Simulation summary

an O vacancy holding one H in amorphous In-Ti oxide (In:Ti = 5:1), mean over sites by hybrid DFT (HSE06) (remark: a learned potential made the glass; not checked against measurements) => reaction energy per H of filling the vacancy from H2 gas (negative if favourable) (charge 0 when empty and +1 when filled, Fermi level at the conduction band minimum) -0.43 eV, reaction energy per H of filling the vacancy from H2 gas (negative if favourable) (charge +2 when empty and +1 when filled, Fermi level at the conduction band minimum) -0.33 eV
H_O defect, a single H in place of O, in a-SnO₂, avg. over sites by DFT (r2SCAN) (remark: a learned potential made the glass; not checked against measurements) => reaction energy per H of filling the vacancy from H2 gas (negative if favourable) (charge 0 when empty and +1 when filled, Fermi level at the conduction band minimum) -0.75 eV, reaction energy per H of filling the vacancy from H2 gas (negative if favourable) (charge +2 when empty and +1 when filled, Fermi level at the conduction band minimum) 0.47 eV
an O vacancy holding one H in amorphous Ga-Sn oxide (Ga:Sn = 1:1), mean over sites by DFT (r2SCAN) (remark: a learned potential made the glass; not checked against measurements) => reaction energy per H of filling the vacancy from H2 gas (negative if favourable) (charge 0 when empty and +1 when filled, Fermi level at the conduction band minimum) -0.46 eV, reaction energy per H of filling the vacancy from H2 gas (negative if favourable) (charge +2 when empty and +1 when filled, Fermi level at the conduction band minimum) -0.37 eV
an O vacancy holding one H in amorphous Sn-Zn oxide (Sn:Zn = 2:1), mean over sites by DD-PBE0 (remark: a learned potential made the glass; not checked against measurements) => reaction energy per H of filling the vacancy from H2 gas (negative if favourable) (charge 0 when empty and +1 when filled, Fermi level at the conduction band minimum) -0.37 eV, reaction energy per H of filling the vacancy from H2 gas (negative if favourable) (charge +2 when empty and +1 when filled, Fermi level at the conduction band minimum) -0.74 eV
V_O containing one H in amorphous In_1Ga_1Sn_1O_x, avg. over sites by HSE06 (relaxed in HSE06) (remark: a learned potential made the glass; not checked against measurements) => reaction energy per H of filling the vacancy from H2 gas (negative if favourable) (charge 0 when empty and +1 when filled, Fermi level at the conduction band minimum) -0.21 eV, reaction energy per H of filling the vacancy from H2 gas (negative if favourable) (charge +2 when empty and +1 when filled, Fermi level at the conduction band minimum) -0.17 eV